Formula	System	Method	Remark	Result
one chlorine atom introduced into the amorphous TiN structure	mean across simulation boxes, uncorrected for zero-point motion	RPBE on rescaled r²SCAN geometries	not checked against measurements; the glass itself settled at a site, which makes this unsure; a most stable site has a host atom moved to another place, and a lower one may have been missed; a site's energy may be too low, if the glass itself settled; a learned potential made the glass	solution energy per atom at the most stable site relative to Cl<sub>2</sub> gas -1.23 eV
one boron atom introduced into the amorphous W<sub>2</sub>N structure	in one cell, at the most stable site, with nearby atoms W 2.14, W 2.21, W 2.32, W 2.34, W 2.37, W 2.59, W 2.60 Å away, without zero-point energy	r2SCAN meta-GGA	not checked against measurements; a cell of the glass isn't fully settled; a learned potential made the glass	solution energy per solute atom at the energetically preferred site, with respect to α-rhombohedral boron -1.08 eV
one sulfur atom introduced into the amorphous Ta<sub>2</sub>N structure	one supercell, lowest-energy site, neighbors Ta 2.57, Ta 2.57, Ta 2.58, Ta 2.62, Ta 2.66, Ta 2.66 Å, no zero-point energy	r2SCAN meta-GGA	not checked against measurements; a most stable site has a host atom moved to another place, and a lower one may have been missed; a learned potential made the glass	solution energy E<sub>sol</sub> at the lowest-energy site (per atom, referenced to triplet S<sub>2</sub> gas) -2.70 eV
an extra O atom in amorphous Ti60Ni40	in one cell, at the most stable site, with nearby atoms Ti 1.99, Ti 2.07, Ti 2.07, Ti 2.11, Ti 2.14, Ti 2.19 Å away, without zero-point energy	PBEsol on rescaled r²SCAN geometries	not checked against measurements; a learned potential made the glass	solution energy E<sub>sol</sub> at the lowest-energy site (per atom, referenced to triplet O<sub>2</sub> gas) -5.79 eV
one boron atom introduced into the amorphous Ta<sub>36</sub>Si<sub>14</sub>N<sub>50</sub> structure	one supercell, lowest-energy site, neighbors Ta 2.15, Ta 2.16, Ta 2.17, Ta 2.17, Ta 2.21, Ta 2.22 Å, no zero-point energy	PBEsol on rescaled r²SCAN geometries	not checked against measurements; the glass itself settled at a site, which makes this unsure; a most stable site has a host atom moved to another place, and a lower one may have been missed; a learned potential made the glass	solution energy per solute atom at the energetically preferred site, with respect to α-rhombohedral boron -0.55 eV
an extra C atom in amorphous W36Si14N50	mean over cells, without zero-point energy	r2SCAN meta-GGA	not checked against measurements; a cell of the glass isn't fully settled; a most stable site has a host atom moved to another place, and a lower one may have been missed; the glass itself settled at a site, which makes this unsure; a learned potential made the glass	ΔE<sub>sol</sub> per atom at the most stable site, referenced to diamond -0.17 eV